β-Ga2O3, (Ca_Ga–Ga_i) defect complex, charge +1, spin 1/2, on the Ga site with 6 O at a mean 2.00 Å, about C1 symmetry, nucleus: O with 3 Ga at 1.86 to 1.99 Å, 2.96 Å from the atom with the most spin; DFT-HSE06 (remark: this charge is never the stable one); a_iso(¹⁷O) -87.5 MHz; anisotropic ¹⁷O hyperfine coupling constant b (A∥ = a + 2b) -13.5 MHz; ¹⁷O NQCC 5.77 MHz; asymmetry of the EFG tensor 0.27; atomic spin population (Voronoi partitioning) 0.088 electrons; net s-electron spin within the atom's projector augmented-wave sphere 0.010 electrons
monoclinic HfO2 (P21/c), W on Hf's site next to Y on Hf's site, charge -1, spin 1, about C1 symmetry, nucleus: O with 2 Hf at 2.04 to 2.10 Å and 1 W at 2.07 Å, 2.07 Å from the atom with the most spin; DFT-HSE06; a_iso(¹⁷O) 2.43 MHz; anisotropic ¹⁷O hyperfine coupling constant b (A∥ = a + 2b) -2.81 MHz; ¹⁷O NQCC -2.96 MHz; asymmetry of the EFG tensor 0.42; atomic spin population (Voronoi partitioning) 0.081 electrons; net s-electron spin within the atom's projector augmented-wave sphere -0.001 electrons
alpha-Al2O3, (F_O–Ge_Al) defect complex, charge -1, spin 1/2, about C1 symmetry, nucleus: O with 4 Al at 1.88 to 1.96 Å, 2.91 Å from the atom with the most spin; DD-PBE0 on HSE06 geometries (remark: this charge is never the stable one); a_iso(¹⁷O) -54.6 MHz; anisotropic ¹⁷O hyperfine coupling constant b (A∥ = a + 2b) -5.41 MHz; ¹⁷O NQCC 2.67 MHz; atomic spin population (Voronoi partitioning) 0.054 electrons
monoclinic ZrO2 (P21/c), Os on Zr's site, charge +3, spin 1/2, about C1 symmetry, nucleus: O with 1 Os at 1.96 Å and 2 Zr at 2.16 to 2.17 Å, 1.96 Å from the atom with the most spin; PBEsol on HSE06 geometries; a_iso(¹⁷O) -0.98 MHz; anisotropic ¹⁷O hyperfine coupling constant b (A∥ = a + 2b) -4.94 MHz; ¹⁷O NQCC -5.96 MHz; atomic spin population (Voronoi partitioning) 0.027 electrons